DFT results

compound & case & method & remark & result \\
\hline
(01$\bar{1}$2)-oriented InF$_3$ surface & reaction In* + 3 F* + 3 Htfac(g) → In vacancy + In(tfac)3(g) + 3 HF(g) (tfac = trifluoroacetylacetonate) at a top In atom (originally bonded to 6 F), surface unit cell of 1.17 nm² & r2SCAN+rVV10 & this method missed its lab check on which materials etch & overall energy of reaction per atom etched 3.24 eV \\
rutile magnesium fluoride & Mg-site Pb & r2SCAN with HSE06 band edges & - & E$_{ZPL}$ (electron capture, initial charge +1) 6.56 eV; Franck–Condon shift for electron capture at charge +1 1.75 eV; mean phonon energy E$_{ph}$ for capture of an electron by the +1 charge state 65 meV; lower bound on the HR factor for electron capture at charge +1 26.7; classical barrier for electron capture by multiphonon emission at a center of charge +1 3.31 eV; PL band width W(300 K) for electron capture by the +1 state 0.86 eV \\